Relaxed structures from a DFT study of interstitial Ga near the interface of amorphous Al2O3 on amorphous InGa3Zn2O8

They can include metastable forms and reference structures, such as a clean host or a free molecule. Learned potentials proposed many of the starting structures, and made any amorphous part.

A periodic cell (Al52Ga31In10O158Zn20, charge +3), relaxed in HSE06:
271
Lattice="11 0 0 0 11 0 0 0 25.3497" pbc="T T T"
Ga 8.324 3.853 0.202
O 7.809 9.34 0.2
In 2.536 3.85 0.309
O 0.286 9.866 0.296
Zn 7.211 0.207 0.521
Zn 3.61 0.653 0.628
O 5.599 7.167 0.72
Ga 5.545 5.204 0.927
Ga 9.543 9.071 0.898
Ga 3.396 7.251 0.966
O 3.678 5.399 1.095
O 8.85 5.453 1.127
O 5.84 3.177 1.19
In 10.884 6.149 1.179
O 1.478 7.644 1.181
O 3.02 2.301 1.612
O 8.982 2.858 1.633
Zn 10.936 2.879 1.645
O 0.367 0.997 1.688
O 3.283 10.205 1.843
Zn 1.494 9.575 1.872
O 6.33 0.394 2.23
O 9.002 10.411 2.177
O 9.871 7.746 2.318
O 0.546 4.534 2.463
Ga 6.203 2.146 2.624
Zn 8.245 6.478 2.701
O 3.868 7.784 2.722
O 5.989 5.51 2.766
Ga 10.353 0.263 3.008
O 7.2 8.048 3.064
Zn 8.695 3.842 3.209
Ga 5.576 7.306 3.202
Ga 2.977 2.032 3.375
Ga 3.837 10.018 3.546
In 7.315 10.035 3.489
O 0.435 9.775 3.605
O 4.759 2.555 3.851
Zn 4.776 4.615 3.914
Ga 10.66 8.074 3.948
O 7.401 2.513 3.996
Ga 1.238 4.886 4.121
O 2.767 0.461 4.241
O 10.137 1.625 4.248
O 0.939 6.769 4.175
O 8.724 5.368 4.295
Zn 2.846 7.187 4.325
O 1.904 3.057 4.449
O 5.431 9.891 4.42
O 3.111 5.25 4.714
O 3.019 8.978 5.037
O 8.575 10.69 5.04
O 5.167 7.283 5.085
Ga 8.444 1.555 5.231
Zn 1.582 10.246 5.198
Zn 0.598 1.985 5.315
Ga 5.598 2.512 5.558
O 5.945 4.331 5.607
O 9.974 8.059 5.641
Ga 4.705 8.912 5.949
O 0.613 4.706 5.987
In 7.825 5.122 6.139
O 6.788 1.305 6.244
Zn 4.917 5.976 6.409
O 8.898 2.917 6.509
In 2.596 3.942 6.521
Zn 10.934 6.543 6.476
O 4.136 2.49 6.717
In 9.169 9.624 6.761
O 0.643 10.348 6.836
O 4.634 10.498 7.006
O 0.995 2.462 7.138
Ga 10.448 3.757 7.232
O 7.153 9.203 7.293
O 9.486 5.439 7.388
Ga 6.408 10.872 7.397
O 6.488 6.066 7.613
O 1.4 7.168 7.579
O 3.788 5.144 7.739
O 4.313 8.081 7.739
Zn 1.361 0.749 8.015
Ga 0.934 8.848 7.981
O 8.885 0.289 8.142
Ga 4.483 1.932 8.421
In 8.087 2.241 8.546
O 10.154 8.9 8.558
Ga 3.93 9.81 8.637
Zn 3.006 6.754 8.697
O 6.159 1.186 8.757
In 6.235 7.866 8.808
O 3.176 0.773 8.887
Ga 5.54 4.855 8.925
O 10.014 3.29 9.021
O 7.249 4.055 9.095
O 2.163 9.497 9.131
Zn 8.797 5.295 9.268
O 4.581 3.31 9.644
O 5.51 9.708 9.66
O 0.316 0.842 9.801
O 1.717 4.073 9.813
Ga 9.628 10.989 9.843
O 4.941 6.323 9.914
O 7.87 7.188 9.931
Ga 9.533 7.967 10.013
Ga 0.45 2.724 10.129
O 10.224 6.313 10.3
Zn 2.271 0.101 10.541
O 8.309 1.192 10.548
Zn 6.165 0.317 10.587
Ga 3.172 3.415 10.805
O 2.372 6.945 10.761
O 9.69 9.532 11.06
In 0.854 5.502 11.181
O 2.142 1.927 11.356
O 3.222 9.792 11.526
O 10.864 3.524 11.72
Ga 4.289 6.453 11.692
Zn 7.708 6.323 11.789
In 9.033 2.566 11.93
Ga 2.237 8.371 12.014
O 5.254 1.036 12.111
O 3.561 4.7 12.05
O 8.142 4.481 12.193
O 5.959 6.973 12.356
O 10.304 1.084 12.924
Ga 1.14 1.393 12.897
Ga 9.789 9.105 12.905
O 8.36 7.924 12.964
O 0.574 8.303 12.954
Zn 4.185 10.534 13.033
O 3.477 7.498 13.098
O 0.583 5.608 13.251
Ga 6.094 1.911 13.443
O 2.072 10.981 13.544
Ga 6.597 8.227 13.56
O 7.948 2.078 13.692
O 5.957 3.708 13.722
Zn 4.101 4.217 13.796
O 6.134 10.025 13.794
Al 7.756 4.141 13.886
O 1.299 2.798 13.988
Al 0.146 4.113 14.029
Al 0.672 7.045 14.252
O 9.663 10.011 14.492
O 9.478 3.992 14.592
Ga 9.424 0.921 14.662
O 7.459 5.646 14.818
Al 3.718 7.513 14.928
O 5.427 1.378 15.136
O 4.179 5.722 15.086
O 3.453 9.357 15.117
O 5.765 7.617 15.152
Al 2.041 10.476 15.216
O 2.045 6.814 15.269
O 10.294 7.267 15.291
Al 6.368 10.863 15.359
O 3.26 3.451 15.507
Al 5.851 5.809 15.69
Al 1.483 2.545 15.812
O 0.816 4.334 15.785
Al 8.743 6.5 15.771
O 7.982 0.371 15.899
O 10.524 1.926 15.899
Al 2.522 5.156 15.873
O 2.281 0.994 16.047
Al 9.971 8.972 15.994
O 0.698 9.63 16.035
O 8.288 8.218 16.139
Al 4.753 2.726 16.201
Al 9.741 3.527 16.423
O 5.809 4.137 16.512
O 5.76 9.787 16.578
Al 6.642 8.224 16.8
Al 4.101 9.357 16.827
O 8.986 5.163 16.934
O 8.081 2.852 16.977
O 3.998 7.635 16.988
O 6.709 6.379 17.22
Al 7.323 4.413 17.405
Al 7.965 1.184 17.499
O 2.59 5.295 17.611
O 2.885 10.222 17.605
O 4.338 1.957 17.685
O 1.579 2.608 17.754
Al 1.158 9.623 17.782
Al 2.712 1.05 17.922
O 10.24 9.121 18.08
O 10.353 3.478 18.195
Al 2.869 6.96 18.164
O 1.435 7.964 18.261
O 6.56 0.592 18.362
O 9.418 0.821 18.437
Al 1.251 4.338 18.397
Al 10.967 1.816 18.522
O 6.905 8.519 18.527
O 0.942 0.231 18.563
O 0.176 5.727 18.596
Al 9.524 5.057 18.976
Al 7.311 6.821 18.983
Al 10.805 7.429 18.982
O 7.568 4.778 19.113
O 9.058 6.858 19.094
Al 5.181 1.53 19.223
Al 9.534 10.273 19.32
Al 6.422 10.013 19.494
O 4.712 9.348 19.558
O 3.427 0.927 19.669
O 3.526 6.773 19.765
O 6.029 2.881 20.137
O 1.96 4.247 20.088
O 6.021 6.429 20.136
O 0.537 1.91 20.229
O 8.06 10.158 20.216
Al 1.055 0.161 20.458
Al 6.203 4.673 20.537
O 5.742 0.433 20.643
Al 4.944 7.837 20.578
O 2.146 9.733 20.58
O 9.861 4.691 20.689
O 0.244 7.474 20.696
O 10.521 10.316 20.747
Al 3.821 10.45 20.656
Al 3.022 5.489 20.846
Al 1.38 3.018 21.244
O 4.444 4.575 21.401
O 6.31 8.73 21.421
Al 6.666 1.776 21.465
Al 1.783 8.144 21.526
Al 0.125 5.804 21.555
O 1.881 6.256 21.94
O 3.662 8.206 21.855
Al 7.715 9.601 21.86
O 8.335 2.333 21.952
O 7.251 4.85 22.028
Al 8.931 4.183 22.135
O 2.754 2.421 22.241
O 1.063 0.409 22.255
O 0.514 3.984 22.396
O 3.966 10.91 22.471
Al 4.22 3.323 22.624
Al 10.7 10.169 22.567
O 9.174 9.041 22.692
O 7.206 0.103 22.833
O 5.698 2.379 22.832
O 9.867 5.997 22.8
Al 2.54 0.799 23.017
O 0.883 8.824 23.035
Al 6.621 5.75 23.417
O 5.067 6.417 23.425
Al 5.459 10.796 23.44
Al 8.554 1.386 23.46
Al 9.304 7.459 23.518
Al 4.244 7.916 23.464
O 10.033 0.461 23.872
O 9.313 3.704 23.929
O 7.628 7.103 23.983
Al 0.068 3.951 24.054
O 5.453 9.132 24.074
O 4.124 3.417 24.388
O 2.936 8.021 24.647
O 2.166 0.524 24.678
Al 5.787 2.583 24.739
O 6.664 4.559 24.786
Al 1.098 8.375 24.77
O 5.267 0.788 24.917
O 7.586 1.926 24.854
O 0.943 5.12 25.03
O 10.296 7.701 24.98
Al 6.612 8.157 25.012
O 0.592 2.587 25.056
Al 0.452 0.726 25.199

A periodic cell (Al52Ga31In10O158Zn20, charge +2, net moment 1 μB), relaxed in HSE06:
271
Lattice="11 0 0 0 11 0 0 0 25.3497" pbc="T T T"
Ga 8.332 3.885 0.2
O 7.82 9.344 0.182
In 2.538 3.86 0.316
O 0.288 9.872 0.285
Zn 7.272 0.221 0.551
Zn 3.607 0.655 0.632
O 5.585 7.171 0.675
Ga 5.544 5.213 0.927
Ga 9.55 9.075 0.894
Ga 3.418 7.274 0.96
O 3.679 5.414 1.088
O 8.863 5.484 1.103
O 5.838 3.186 1.186
In 10.903 6.161 1.184
O 1.492 7.658 1.169
O 3.016 2.303 1.608
O 8.987 2.88 1.616
Zn 10.941 2.878 1.647
O 0.36 0.994 1.688
O 3.283 10.178 1.809
Zn 1.478 9.592 1.878
O 8.992 10.441 2.145
O 6.327 0.401 2.226
O 9.878 7.764 2.314
O 0.566 4.535 2.444
Ga 6.195 2.154 2.625
Zn 8.256 6.475 2.701
O 3.888 7.794 2.724
O 5.988 5.526 2.761
Ga 10.334 0.279 3.021
O 7.207 8.055 3.037
Zn 8.719 3.821 3.228
Ga 5.589 7.315 3.242
Ga 2.973 2.035 3.377
Ga 3.841 9.987 3.515
In 7.317 10.043 3.489
O 0.426 9.794 3.607
O 4.754 2.565 3.847
Zn 4.779 4.621 3.917
O 7.402 2.522 3.983
Ga 10.664 8.085 3.955
Ga 1.23 4.885 4.119
O 0.941 6.773 4.13
O 2.795 0.442 4.203
O 10.114 1.685 4.219
O 8.73 5.368 4.289
Zn 2.842 7.185 4.32
O 1.89 3.049 4.446
O 5.432 9.861 4.4
O 3.105 5.251 4.705
O 3.013 8.973 5.03
O 8.613 10.701 5.006
O 5.174 7.277 5.101
Ga 8.435 1.567 5.234
Zn 1.601 10.279 5.203
Zn 0.566 2.005 5.329
Ga 5.578 2.513 5.566
O 5.945 4.33 5.601
O 9.974 8.052 5.645
O 0.593 4.715 5.972
Ga 4.698 8.915 5.95
In 7.838 5.112 6.146
O 6.773 1.283 6.204
Zn 4.93 5.962 6.42
O 8.884 2.928 6.53
In 2.579 3.96 6.53
Zn 10.923 6.538 6.495
O 4.115 2.495 6.717
In 9.174 9.637 6.752
O 0.643 10.353 6.838
O 4.628 10.502 6.997
O 0.968 2.488 7.159
Ga 10.444 3.757 7.279
O 7.153 9.207 7.271
O 9.491 5.433 7.424
Ga 6.404 10.876 7.395
O 6.499 6.059 7.622
O 1.386 7.168 7.6
O 4.314 8.088 7.736
O 3.786 5.151 7.751
Zn 1.327 0.772 8.024
Ga 0.929 8.857 7.987
O 8.871 0.3 8.133
Ga 4.462 1.939 8.424
In 8.073 2.248 8.563
O 10.148 8.931 8.582
Ga 3.929 9.822 8.636
O 6.145 1.2 8.739
Zn 3.017 6.775 8.691
In 6.242 7.872 8.799
O 3.159 0.77 8.883
Ga 5.535 4.857 8.944
O 10 3.292 9.096
O 7.236 4.055 9.146
O 2.168 9.482 9.142
Zn 8.789 5.286 9.301
O 5.519 9.719 9.65
O 4.56 3.309 9.656
O 0.294 0.839 9.828
Ga 9.616 10.962 9.832
O 1.69 4.08 9.869
O 4.942 6.334 9.92
O 7.864 7.19 9.944
Ga 9.528 7.968 10.024
Ga 0.44 2.724 10.213
O 10.219 6.317 10.326
Zn 2.244 0.088 10.524
Zn 6.201 0.323 10.581
O 8.266 1.145 10.558
Ga 3.164 3.411 10.828
O 2.404 6.979 10.778
O 9.681 9.522 11.084
In 0.882 5.557 11.177
O 2.108 1.922 11.364
O 3.229 9.806 11.525
Ga 4.273 6.471 11.692
O 10.842 3.539 11.842
Zn 7.688 6.316 11.788
In 8.992 2.543 11.911
Ga 2.24 8.399 12.045
O 5.255 1.04 12.108
O 3.558 4.71 12.06
O 8.115 4.469 12.189
O 5.945 6.974 12.368
O 10.292 1.073 12.93
Ga 1.136 1.336 12.912
Ga 9.783 9.09 12.917
O 8.353 7.905 12.994
O 0.573 8.29 12.969
Zn 4.21 10.536 13.014
O 3.473 7.511 13.125
O 0.63 5.598 13.248
Ga 6.084 1.909 13.449
Ga 6.59 8.221 13.569
O 2.067 10.93 13.557
O 7.937 2.07 13.696
O 5.951 3.703 13.746
Al 0.118 4.037 13.842
Zn 4.099 4.227 13.8
O 6.125 10.02 13.806
Al 7.756 4.127 13.887
O 1.316 2.76 13.98
Al 0.678 7.022 14.258
O 9.664 10.003 14.502
O 9.49 3.982 14.552
Ga 9.419 0.916 14.666
O 7.46 5.628 14.829
Al 3.713 7.505 14.951
O 5.42 1.372 15.145
O 4.174 5.717 15.103
O 5.771 7.608 15.167
O 3.458 9.34 15.155
Al 2.053 10.458 15.238
O 2.038 6.804 15.294
O 10.297 7.264 15.287
Al 6.36 10.86 15.37
O 3.253 3.447 15.507
Al 5.85 5.798 15.699
Al 1.468 2.532 15.797
O 0.782 4.297 15.775
Al 8.747 6.499 15.759
O 7.978 0.367 15.9
O 10.534 1.909 15.898
Al 2.486 5.132 15.868
O 2.284 0.989 16.047
Al 9.977 8.965 15.992
O 0.699 9.623 16.05
O 8.295 8.213 16.146
Al 4.748 2.728 16.201
Al 9.814 3.562 16.379
O 5.815 4.128 16.525
O 5.763 9.78 16.592
Al 6.648 8.216 16.801
O 8.121 2.86 16.949
O 9.012 5.171 16.923
Al 4.108 9.344 16.862
O 4.005 7.62 17.009
O 6.721 6.371 17.221
Al 7.352 4.404 17.386
Al 7.975 1.199 17.489
O 2.579 5.279 17.607
O 2.882 10.221 17.614
O 4.338 1.956 17.685
O 1.583 2.595 17.756
Al 1.159 9.618 17.793
Al 2.712 1.05 17.919
O 10.242 9.116 18.094
O 10.373 3.485 18.19
Al 2.861 6.941 18.161
O 1.438 7.959 18.268
O 6.572 0.601 18.359
O 9.421 0.827 18.435
Al 1.242 4.326 18.397
Al 10.97 1.816 18.513
O 6.912 8.51 18.53
O 0.937 0.227 18.567
O 0.184 5.729 18.609
Al 9.532 5.052 18.972
Al 7.316 6.81 18.978
Al 10.803 7.429 18.988
O 7.581 4.766 19.102
O 9.061 6.852 19.1
Al 5.187 1.525 19.217
Al 9.54 10.282 19.319
O 4.709 9.345 19.537
Al 6.426 10.002 19.497
O 3.427 0.925 19.669
O 3.529 6.761 19.76
O 6.037 2.871 20.137
O 1.961 4.242 20.088
O 6.023 6.417 20.126
O 0.535 1.912 20.226
O 8.066 10.171 20.213
Al 1.058 0.165 20.456
Al 6.208 4.662 20.529
O 5.737 0.424 20.635
Al 4.945 7.829 20.559
O 2.146 9.734 20.576
O 9.866 4.686 20.688
O 0.243 7.477 20.702
O 10.523 10.321 20.749
Al 3.825 10.446 20.652
Al 3.025 5.481 20.843
Al 1.381 3.014 21.245
O 4.446 4.563 21.39
O 6.321 8.735 21.379
Al 6.668 1.762 21.466
Al 1.785 8.148 21.522
Al 0.129 5.803 21.554
O 3.669 8.218 21.838
O 8.336 2.333 21.946
O 1.887 6.258 21.934
Al 7.718 9.605 21.853
O 7.255 4.847 22.021
Al 8.933 4.181 22.13
O 2.757 2.422 22.24
O 1.067 0.414 22.251
O 0.519 3.987 22.395
O 3.968 10.912 22.468
Al 4.224 3.321 22.624
Al 10.702 10.174 22.566
O 9.174 9.044 22.687
O 7.203 0.111 22.817
O 5.699 2.374 22.83
O 9.868 5.997 22.796
Al 2.543 0.8 23.017
O 0.889 8.831 23.03
Al 6.623 5.754 23.406
O 5.069 6.419 23.373
Al 4.252 7.92 23.448
Al 5.46 10.811 23.446
Al 8.558 1.397 23.459
Al 9.31 7.461 23.516
O 10.033 0.465 23.865
O 9.314 3.7 23.921
O 7.629 7.109 23.967
O 5.467 9.135 24.047
Al 0.071 3.952 24.054
O 4.127 3.426 24.385
O 2.946 8.026 24.63
O 2.164 0.528 24.675
Al 5.786 2.581 24.744
O 6.668 4.569 24.781
Al 1.108 8.383 24.767
O 5.257 0.796 24.917
O 7.585 1.922 24.852
O 0.947 5.125 25.022
O 10.307 7.706 24.971
Al 6.62 8.168 25
O 0.591 2.587 25.051
Al 0.453 0.73 25.201

A periodic cell (Al52Ga30In10O158Zn20), relaxed in r2SCAN:
270
Lattice="11 0 0 0 11 0 0 0 25.3497" pbc="T T T"
Ga 8.412 3.882 0.246
O 7.891 9.378 0.235
O 0.323 9.912 0.327
In 2.58 3.917 0.373
Zn 7.455 0.292 0.639
Zn 3.686 0.642 0.623
O 5.677 7.188 0.775
Ga 5.615 5.23 0.965
Ga 3.453 7.318 1.021
Ga 9.608 9.101 0.955
O 3.748 5.458 1.148
O 5.877 3.188 1.231
O 8.914 5.482 1.17
In 10.956 6.194 1.206
O 1.536 7.716 1.234
O 3.109 2.29 1.569
O 9.117 2.859 1.634
Zn 0.07 2.937 1.726
O 0.432 1.027 1.776
O 3.299 10.19 1.804
Zn 1.479 9.671 1.95
O 6.309 0.367 2.194
O 9.025 10.527 2.179
O 9.907 7.786 2.349
O 0.759 4.615 2.376
Ga 6.129 2.108 2.672
O 6.079 5.499 2.806
Zn 8.31 6.398 2.808
O 3.957 7.865 2.763
Ga 10.346 0.376 3.121
O 7.289 8.016 3.106
Ga 2.907 1.94 3.319
Zn 8.772 3.699 3.291
Ga 5.646 7.287 3.274
Ga 3.869 9.911 3.516
In 7.317 10.029 3.48
O 0.412 9.839 3.669
O 4.682 2.49 3.88
O 7.401 2.462 3.949
Zn 4.822 4.53 3.866
Ga 10.702 8.1 3.993
Ga 1.447 4.861 4.112
O 2.851 0.379 4.208
O 1.745 2.97 4.196
O 0.948 6.764 4.18
O 10.004 1.749 4.337
Zn 2.854 7.21 4.349
O 8.74 5.24 4.388
O 5.458 9.866 4.423
O 3.223 5.312 4.548
O 5.239 7.269 5.116
O 3.035 8.963 5.082
O 8.536 10.696 5.062
Ga 8.269 1.542 5.315
Zn 1.652 10.341 5.268
Zn 0.36 2.543 5.38
O 5.838 4.199 5.644
O 9.888 7.936 5.626
Ga 5.237 2.441 5.697
O 0.705 4.592 5.909
Ga 4.775 8.899 5.993
O 6.561 1.274 6.238
In 7.743 4.973 6.221
Zn 4.803 5.87 6.292
Zn 10.826 6.324 6.379
O 8.686 2.818 6.692
In 9.002 9.489 6.719
O 3.768 2.518 6.828
O 0.521 10.271 6.784
O 4.547 10.511 7.029
O 6.928 9.086 7.119
O 0.629 2.473 7.328
In 2.205 4.029 7.371
O 9.472 5.264 7.505
O 6.41 6.023 7.544
O 1.266 7.009 7.509
Ga 6.349 10.822 7.463
Ga 10.136 3.526 7.734
O 4.251 8.066 7.726
O 3.752 5.283 7.769
Ga 0.798 8.721 7.848
Zn 1.001 0.711 8.041
O 8.477 0.116 8.148
Ga 4.221 1.78 8.459
O 10.014 8.778 8.478
Ga 3.8 9.778 8.638
In 7.731 2.163 8.685
Zn 2.886 6.911 8.745
O 5.91 1.103 8.815
In 6.141 7.78 8.776
O 2.897 0.607 8.852
Ga 5.316 4.827 8.897
O 2.075 9.189 9.044
O 6.969 4.037 9.117
O 9.477 3.196 9.426
Zn 8.569 5.187 9.414
O 1.727 4.179 9.527
O 4.371 3.246 9.568
O 0.076 0.513 9.745
O 5.434 9.633 9.655
Ga 9.392 10.848 9.829
O 4.898 6.316 9.938
O 7.781 7.11 9.91
Ga 9.467 7.852 9.97
O 10.127 6.209 10.304
Zn 1.759 10.914 10.41
O 8.084 1.006 10.618
Zn 6.152 0.142 10.658
Ga 2.944 3.375 10.713
O 2.308 6.92 10.735
In 0.828 5.39 11.043
O 9.54 9.39 11.04
O 2.993 9.864 11.382
O 2.39 1.779 11.455
In 9.221 2.59 11.565
Ga 4.266 6.407 11.696
Zn 7.693 6.28 11.81
O 0.056 3.547 11.916
O 3.477 4.654 11.99
Ga 2.208 8.356 11.96
O 5.269 1.069 12.086
O 8.245 4.454 12.095
O 5.958 6.959 12.359
Zn 3.601 0.29 12.534
Ga 1.046 1.627 12.747
O 10.273 1.126 12.797
Ga 9.774 9.049 12.878
O 3.46 7.501 13.043
O 8.43 7.773 13.013
O 0.597 8.357 12.971
O 0.655 5.679 13.201
Ga 6.19 1.905 13.395
O 1.912 0.136 13.504
Ga 6.66 8.257 13.513
O 8.034 2.147 13.615
O 5.993 3.717 13.626
Al 0.092 4.098 13.633
Zn 4.105 4.168 13.717
O 6.579 10.059 13.745
Al 7.854 4.08 13.797
O 1.303 2.889 14.043
Al 0.729 7.062 14.233
O 9.713 10.039 14.418
Ga 9.45 0.974 14.559
O 9.587 4.068 14.552
O 7.512 5.602 14.757
Al 3.739 7.516 14.86
O 4.217 5.716 15.012
O 5.537 1.387 15.105
O 5.784 7.624 15.086
O 3.372 9.341 15.082
Al 2.011 10.515 15.124
O 2.085 6.797 15.276
O 10.356 7.308 15.277
Al 6.502 10.868 15.287
O 3.319 3.441 15.482
Al 5.899 5.792 15.6
Al 8.801 6.51 15.674
Al 1.49 2.53 15.815
O 8.095 0.39 15.892
O 10.575 1.924 15.86
Al 2.58 5.138 15.875
Al 9.985 9.015 15.929
O 2.339 0.98 16.036
O 0.704 9.69 16.036
O 0.887 4.294 16.111
O 8.31 8.228 16.08
Al 4.825 2.718 16.152
Al 9.913 3.608 16.364
O 5.874 4.135 16.46
O 5.782 9.826 16.489
Al 6.636 8.232 16.715
Al 4.109 9.408 16.709
O 8.188 2.896 16.921
O 9.064 5.214 16.894
O 4.094 7.688 16.973
O 6.742 6.389 17.158
Al 7.403 4.44 17.335
Al 8.076 1.238 17.455
O 2.732 5.331 17.617
O 4.411 1.972 17.658
O 2.975 10.229 17.659
O 1.643 2.55 17.8
Al 1.217 9.647 17.767
Al 2.785 1.055 17.917
Al 2.969 7.006 18.148
O 10.29 9.134 18.109
O 10.402 3.486 18.208
Al 1.28 4.365 18.23
O 1.506 7.984 18.232
O 6.646 0.641 18.314
O 6.942 8.563 18.441
O 9.465 0.839 18.482
O 0.99 0.219 18.602
Al 0.03 1.832 18.557
O 0.227 5.761 18.574
Al 7.358 6.861 18.907
Al 9.578 5.079 18.951
Al 10.859 7.46 18.952
O 7.622 4.803 19.061
O 9.101 6.889 19.084
Al 5.255 1.585 19.204
Al 9.575 10.27 19.343
Al 6.498 10.093 19.363
O 3.522 0.961 19.673
O 4.854 9.376 19.671
O 3.583 6.837 19.777
O 1.988 4.271 20.03
O 6.091 2.939 20.123
O 6.089 6.474 20.094
O 8.076 10.072 20.217
O 0.578 1.91 20.27
Al 1.097 0.162 20.483
Al 6.275 4.729 20.511
O 5.855 0.493 20.62
O 2.226 9.757 20.603
O 9.897 4.729 20.678
O 0.303 7.521 20.678
Al 5.028 7.854 20.655
Al 3.898 10.497 20.674
Al 3.053 5.504 20.786
O 10.547 10.341 20.786
Al 1.433 3.065 21.218
O 4.49 4.626 21.378
Al 6.709 1.847 21.468
Al 0.164 5.846 21.526
Al 1.852 8.159 21.538
O 6.361 8.598 21.662
O 1.923 6.258 21.914
O 3.71 8.204 21.909
Al 7.739 9.574 21.888
O 8.387 2.359 21.978
O 7.308 4.894 22.03
O 2.808 2.466 22.242
Al 9 4.229 22.151
O 1.132 0.407 22.28
O 0.535 3.991 22.389
O 4.048 10.949 22.484
Al 4.263 3.4 22.641
Al 10.753 10.187 22.602
O 9.224 9.065 22.728
O 5.759 2.469 22.836
O 9.913 6.048 22.78
O 7.253 0.101 22.861
Al 2.604 0.839 23.035
O 0.94 8.835 23.059
Al 8.583 1.369 23.468
Al 6.69 5.77 23.45
O 5.116 6.398 23.488
Al 4.319 7.917 23.507
Al 5.52 10.795 23.5
Al 9.361 7.485 23.555
O 10.082 0.486 23.897
O 9.37 3.782 23.954
Al 0.136 3.976 24.066
O 7.694 7.113 24.054
O 5.483 9.151 24.18
O 4.167 3.487 24.407
O 2.206 0.543 24.692
O 2.991 8.028 24.674
Al 5.828 2.625 24.766
O 6.734 4.563 24.818
Al 1.165 8.412 24.808
O 5.29 0.856 24.901
O 7.653 1.943 24.88
O 1.011 5.185 24.992
O 10.367 7.727 25.008
O 0.635 2.617 25.091
Al 6.686 8.189 25.08
Al 0.504 0.769 25.25
